Calculated properties

ZrSnS4 in C2/m by LDA (remark: doubtful: differences from other cells or methods may come from unequal k-meshes, smearings or other settings) -> electron band mass 0.83 m_0
TiNbSi2As2 in P4mm, Mn-on-Ti substitution (MnTi), substitution level 1/4 by OFR2 -> DOS near E_F (about ±0.4 eV) 0.324 states/eV per atom, spin polarisation near the Fermi level 7.54 %, total magnetization of the cell 1.679 μ_B, maximum site-projected spin moment 2.207 μ_B
barium iron tantalate in Fm-3m, Ni-on-Fe substitution (NiFe), substitution level 1/4 by r2SCAN (remark: not the ground state) -> ΔE_sub 2.2 eV
Hf2CN4 in P-3m1, Sn substituting for Hf, 1 in 8 by HSE06 -> theoretical largest eigenvalue gap in the neighborhood of the Fermi level 2.855 eV, theoretical gap between the highest occupied and lowest unoccupied levels 2.855 eV
SrIr2As2 in I4/mmm by PET-OMat-S (machine-learned potential) -> minimum optical phonon frequency ω_min at the Γ point (imaginary modes negative) 83.21 cm⁻¹
Ca3Ni7SiGe in R3m by optB86b-vdW (remark: doubtful: it includes the strain energy of another functional's geometry) -> ΔE_mix vs. R-3m Ca3Ni7Si2 and R-3m Ca3Ni7Ge2 3.755 meV per atom
Cr5Al in P4/mmm, (110) surface, 6.1 Å film by PBEsol (remark: doubtful) -> surface formation energy 3.1 J m-2
Ta3Al2C in P4132, (001) surface plane, 3.5 Å thick layer by r2SCAN (remark: doubtful) -> workfunction 4.0 eV
Cd2ZnS3 in P63mc, (10-10) surface plane, 10.4 Å thick layer by HSE06 -> theoretical energy band gap 2.6 eV
W3VS5Se3 in P3m1, neutral S-on-Se antisite (site 3 of 3), 36-atom cell, from the pure elements by r²SCAN+D3(BJ) -> formation energy E_f -0.6 eV
wolframite-type gallium tantalate, (010) surface plane, 16.7 Å thick layer by HISS+SOC -> IP 9.5 eV
RhPt4 in I4/m, (110) surface plane, 13.1 Å thick layer by LDA -> theoretical energy band gap 0.0 eV